formula	space group	functional	remark	energy of mixing from CaGa4 and CaSi4 in the C2/m structure [meV/atom]
CaGaSi<sub>3</sub>	Fmm2	PBE	doubtful: the cell and its end members may not have kept one structure	14.57